{"formula": "Fe3Pd", "sg": "Fm-3m", "case": "(2 1 0) surface plane", "xc": "DFT (r2SCAN)", "workfunction [eV]": 4.15}